DFT results

Calculations on Sc₂WC₂(010) in No. 15 with DFT (r2SCAN) yield a surface energy per unit area of 2.0 J/m^2.

Calculations on the (100) surface of Ag2CdGeTe2Se2 in C2 with DFT (r2SCAN) yield a surface energy per unit area of 0.2 J/m^2.

Calculations on γ-GeTe in Pnma with HSE06+D3 yield a magnetic moment per atom of 0.0 Bohr magnetons per atom.

Calculations on Cu₃GaTe₄ in No. 31 with hybrid DFT (HSE06) yield a computed energy gap of 0.0 eV.

With DFT-PBEsol, we obtain for CaLa4N4 in I4/m a bulk elastic modulus of 84 GPa.

Calculations on YMoC₂(001) in No. 62 with DFT (r2SCAN) yield a surface energy per unit area of 1.8 J/m^2.

Calculations on Hf₂Bi in No. 12 with r2SCAN+rVV10 yield a volume of 23 Å³ per atom.

With hybrid DFT (HSE06), we obtain for La5PtSe4 in I4/mmm a volume of 28 Å³ per atom.

With r2SCAN+rVV10, we obtain for L21 Ru₂NbAl a ΔHf of -0.7 eV per atom.

Calculations on alpha-Zr₅Si₄ with DFT (r2SCAN) yield a shear modulus μ of 89 GPa and a Young's modulus (Y) of 220 GPa.

Calculations on Rb₂NpF₆ in No. 63 with DFT (r2SCAN) yield a volume of 17 Å³ per atom.

With RPBE, we obtain for Li₃Ca₂(111) in No. 43 (remark: on the Li2Ca side of (111), N next to Ca and Li, H to Li) a DFT-RPBE NH₃ dissociation barrier starting from the gas-phase molecule of 0.37 eV, a RPBE activation energy for NH₃* dissociation of 1.00 eV and an ETS for NH₃ dissociation in RPBE of 0.372 eV.